When Ag2AlInTe4 [I-4] is calculated with WC (remark: doubtful: it includes the strain energy of another functional's geometry), the alloy formation enthalpy from the I-42d parent compounds AgInTe2 and AgAlTe2 is 0.677 meV per atom.